We ran r²SCAN on HfTiW<sub>2</sub>C<sub>3</sub> (Cm) and found that its calculated energy band gap is 0.00 eV.

We ran HSE on ordered In<sub>0.625</sub>Ga<sub>0.375</sub>As (C2/m) (on the lattice of In5Ga3Sb8) and found that its calculated energy band gap is 0.00 eV.